DFT-r2SCAN predicts that Hf4VFe5 in P4/mmm has an unscreened plasma energy of the conduction electrons of 3.64 eV, a smallest principal Drude plasma energy ħω_p of 2.40 eV, a lowest bulk plasmon energy of 18.90 eV, a solar absorptance of an opaque sample of 45 %, a VLT (10 nm film) of 22 % and a hyperbolic bandwidth of 0.00 eV.

r²SCAN shifted to the HSE06 gap predicts that SrBePF in P4/nmm has an ordinary-ray index of refraction at a wavelength of 589 nm of 2.72 and an index of refraction along c at a wavelength of 589 nm of 2.39.

DFT-r2SCAN gives intermetallic Nb3Mo in P4/mmm a spectral reflectance R(λ) at 450 nm of 60 %, a spectral reflectance R(λ) at 550 nm of 58 %, a spectral reflectance R(λ) at 633 nm of 58 % and a spectral reflectance R(λ) at 650 nm of 58 %.

r²SCAN+rVV10 predicts that Ba2AgBi in Fm-3m has a conduction-band effective mass of 0.16 mₑ.

DFT-r2SCAN predicts that La2Rh3ZnGe4 (lanthanum rhodium zinc germanide) in P-4m2 has a bare plasma frequency ωpl of 3.93 eV, a root mean square (RMS) electron velocity on the Fermi surface of 4.53 ×10⁵ m/s, a ρ0 × λ of 15.4 ×10⁻¹⁶ Ω m², a smallest principal plasma frequency of 2.26 eV, a max. plasma freq. of 4.55 eV and a resistivity scaling figure of merit ρλ for the best axis of 12.1 ×10⁻¹⁶ Ω m².

DFT-r2SCAN predicts that TaV2W2 in R-3m has a 400–700 nm absorption cross section per volume of a sphere in water in the small-particle limit of 12 μm²/μm³ and a 700–1350 nm absorption cross section per volume of a sphere in water in the small-particle limit of 4.2 μm²/μm³.

r²SCAN+rVV10 gives FeTiTe2 (iron titanium telluride) in Pmna a D(EF) of 0.31 per eV per atom.

r²SCAN+U predicts that Sr3Y2BiCu3FeO12 in Amm2 has a Cu-site μ_spin magnitude (incl. SOC) of 0.53 μ_B, a Fe-site μ_spin magnitude (incl. SOC) of 3.70 μ_B and a total ms (with SOC) of 4.00 μB per formula unit.